Simulation summary

* TbScGe (I4/mmm): GGA-PBEsol mean atomic volume 23 Å^3/atom
* hexagonal CaAs2O6 (P63/mcm, No. 193): r²SCAN heat of formation -1.9 eV per atom
* hexagonal Ta4AlC3 (tantalum aluminum carbide) (P63/mmc, No. 194): r²SCAN bulk modulus K 248 GPa [experimental value: bulk modulus 261 GPa (high-pressure X-ray diffraction)]
* triclinic As16S17 (P1, No. 1): r2SCAN+rVV10 modulus of rigidity 6 GPa, E 15 GPa